First-principles data

HSE06 predicts that tetragonal CoSn4 (P4/nbm) (-0.5% (001) biaxial strain) has a strain energy per atom of 0.687 meV per atom and an average in-plane stress (tensile positive) of -1.093 GPa.
GFN1-xTB (tight binding) gives tetragonal Pb4Se3SnTe2 (I4mm) (-2% (001) biaxial strain) a strain energy per atom of 20.34 meV per atom and an average in-plane stress (tensile positive) of -6.129 GPa.
HSE06 predicts that cubic Fe13Ge3 (Pm-3m) (+3% [111] uniaxial strain) (remark: doubtful) has a strain energy per atom of 2.990 meV per atom and a uniaxial stress (tension positive) of 2.752 GPa.
PET-OMat-S (machine-learned potential) predicts that cubic Br6CrCs2 (Fm-3m) (+1% [110] uniaxial strain) has a strain energy per atom of 0.079 meV per atom and a uniaxial stress (tension positive) of 0.074 GPa.
EAM (force field) predicts that orthorhombic Co3Fe3Pt2 (Fmmm) (-1.5% (010) biaxial strain) has a strain energy per atom of 1.734 meV per atom and an average in-plane stress (tensile positive) of -1.720 GPa.
PBEsol predicts that rhombohedral Ba2BiO6Ta (+3.6% shear, axes [1-100] and [0001]) has a strain energy per atom of 1.857 meV per atom and a shearing stress of 1.528 GPa.
rev-vdW-DF2 gives monoclinic HfSe3 (P2_1/m) (+1% [100] uniaxial strain) a strain energy per atom of 0.630 meV per atom and a uniaxial stress (tension positive) of 0.962 GPa.
r²SCAN gives rhombohedral As3In7P2Sb2 (R3m) (under uniaxial strain of +1.5% in the [0001] direction, other dimensions fixed) a strain energy per atom of 2.135 meV per atom and a uniaxial stress (tension positive) of 1.552 GPa.